Si₃N₄ (trisilicon tetranitride), (0001) film, about 7 Å thick by r2SCAN+rVV10 -> electron affinity (EA) 3.76 eV
anatase-type zirconium oxide (space group #141), (110) facet, 5.6 Å film by PBE -> electron affinity (EA) 2.47 eV; vs observed: ZrO2 (phase not stated): electron affinity 2.5 eV
Ca₂SrF₆ (space group #139), (100) facet, 7.8 Å film by PBEsol -> electron affinity (EA) 1.01 eV
AlInO₃ (space group #12), (100) facet, 12.6 Å film by PBE -> electron affinity (EA) 4.12 eV
YTaO₄ (yttrium orthotantalate) (space group #119), (100) facet, 6.0 Å film by PBE -> electron affinity (EA) 3.87 eV
c-boron monoarsenide, (110) facet, 15.3 Å film by LDA -> electron affinity (EA) 4.89 eV
SiO₂ (silicon dioxide) (space group #33), (100) facet, 5.1 Å film by PBE+D3(BJ) -> electron affinity (EA) 2.72 eV; vs observed: SiO2 (amorphous): electron affinity 0.9 eV (298 K)
InTe (indium(II) telluride) (space group #12), (010) facet, 6.7 Å film by PBEsol -> electron affinity (EA) 4.67 eV
GaInAsSb (space group #156), (112̄0) facet, 6.4 Å film by PBEsol -> electron affinity (EA) 4.40 eV
In₂TeSe (space group #186), sheet, 3 layers by r2SCAN+D3(BJ) (remark: doubtful) -> electron affinity (EA) 4.15 eV
BeK₄PAs (space group #160), (112̄0) facet, 5.7 Å film by RPBE+D3 -> electron affinity (EA) 1.45 eV
W2MoS3Se3, sheet by HSE06@PBE (remark: doubtful) -> electron affinity (EA) 3.16 eV
β-sodium tetrathiophosphate, (001) facet, 17.3 Å film by PBE+D3(BJ) -> electron affinity (EA) 3.36 eV
α-gallia (space group #167), (0001) facet, 9.1 Å film by PBE -> electron affinity (EA) 4.23 eV; vs observed: Ga2O3 (β): electron affinity 4 eV (bulk)
MoS₂ (molybdenum(IV) sulfide), sheet by WC -> electron affinity (EA) 4.38 eV
CdZnSe2 (space group Cm), (010) surface, 8.3 Å film by HSE06 -> electron affinity (EA) 3.62 eV
In4GaP5 (space group Imm2), (100) surface, 8.2 Å film by PBEsol -> electron affinity (EA) 4.03 eV
BiSbTe₃, sheet by PBEsol -> electron affinity (EA) 4.37 eV
Ge (germanium), (110) facet, 18.3 Å film, hydrogen-capped by HSE06 -> electron affinity (EA) 3.74 eV
K₂HCl (space group #166), (112̄0) facet, 6.4 Å film by r2SCAN -> electron affinity (EA) 0.60 eV
BAlN₂ (space group #31), (100) facet, 12.7 Å film by PBEsol -> electron affinity (EA) 2.25 eV
Al₂SeS, neutral vacant selenium site in a sheet, 36-atom cell by revPBE+D3(BJ) (remark: doubtful) -> electron affinity (EA) 4.07 eV
Ga2TeSe (space group P3m1), sheet, 3 layers by PBE0@PBE (remark: doubtful) -> electron affinity (EA) 4.27 eV
HfGeO₄ (hafnium germanate) (space group #88), (001) facet, 5.2 Å film by PBEsol -> electron affinity (EA) 4.15 eV